- OH-terminated m-ZrO₂(1̄11) (4.5 bridging OH nm⁻²), surface O atom (bonded to H and Zr; accepting an H bond from O; 0.4 Å above the adsorbate-free surface's top heavy atom) beside reacted dicobalt hexacarbonyl tert-butylacetylene (rearranged), coverage 0.75 per nm²: r²SCAN on r²SCAN+rVV10 geometries (remark: other products may be lower) ground-state QTAIM charge of O -1.27 e, final-state partial charge on O from Bader analysis, including the charge of the core hole -0.78 e
- beta-Ga₂O₃, Mg-S pair (Mg_Ga–S_O), charge +3, on the O site with 3 Ga at 1.84 to 1.94 Å and the Ga site with 6 O at 1.94 to 2.07 Å, atom: O with 1 S at 1.61 Å, 1 Ga at 1.94 Å and 1 Mg at 2.20 Å, 1.6 Å from the defect: r2SCAN O Bader charge q (ground state) -1.26 e, Δq_Bader(O) relative to the pristine bulk 0.04 e
- hafnon (HfSiO₄), Y-vacancy pair (Y_Hf–V_O), charge -1: r2SCAN net Bader charge of one oxygen atom located 2.2 Å from the centre of the defect -1.51 e, net Bader charge of one silicon atom located 2.3 Å from the centre of the defect 1.84 e, 2-atom average of the O net atomic charge (Bader) at 2.4 Å from the defect center -1.51 e, 2-atom average of the O net atomic charge (Bader) at 2.5 Å from the defect center -1.51 e, net Bader charge of one hafnium atom located 2.9 Å from the centre of the defect 2.64 e, net Bader charge of one silicon atom located 3.0 Å from the centre of the defect 3.19 e
- clean Ge(100)-p(2×2) with buckled dimers, O atom (in CO; bonded to C) of reacted W(CO)6 (split into C5O5W (on Ge) and CO (on Ge)), coverage 0.78 per nm²: r²SCAN on r²SCAN+rVV10 geometries (remark: other products may be lower) ground-state QTAIM charge of O -1.08 e